Calculated properties

At the r²SCAN+rVV10 level, Rb2ReI2Cl4 (C2/m) shows an EFG Vzz (Rb) of 1.12 ×10²¹ V/m², an EFG asymmetry parameter η at the Rb site of 0.29, an absolute value of the nuclear quadrupole coupling constant of rubidium of 3.60 MHz, a highest Rb NQR frequency of 1.83 MHz, an EFG Vzz (Re) of 11.6 ×10²¹ V/m² and an EFG asymmetry parameter η at the Re site of 0.01.
At the r2SCAN level, PdAuIn4 (P4/mmm) shows a ħω_p of 7.42 eV, a Fermi velocity vF (rms) of 12.2 ×10⁵ m/s, a λ × ρ0 of 11.2 ×10⁻¹⁶ Ω m², an ωp,min of 7.12 eV, a maximum plasma energy ħω_p of 7.56 eV and a ρ × λ (best axis) of 10.7 ×10⁻¹⁶ Ω m².